PBEsol on HSE06 geometries predicts that Ge on Ga's site next to interstitial F in wurtzite GaN in P63mc (charge +1, spin 1/2, about C1 symmetry, nucleus: Ga with 4 N at 1.89 to 1.95 Å, 1.89 Å from the atom with the most spin) (remark: this charge is never the stable one) has a ⁶⁹Ga quadrupolar coupling constant CQ of 17.8 MHz and a N↑ − N↓ in the atom's Voronoi cell of 0.001 electrons.